Simulation summary

[DFT-PBEsol] Au4Ga3Sb3 (space group P3m1): B_0 = 91 GPa
[DFT-PBEsol] rock salt NpS: B_0 = 106 GPa
[PET-OMAD-S (machine-learned potential)] MgWSe4 (space group No. 13): B_0 = 55 GPa
[GFN1-xTB (tight binding)] TaW7 (space group No. 71): B_0 = 316 GPa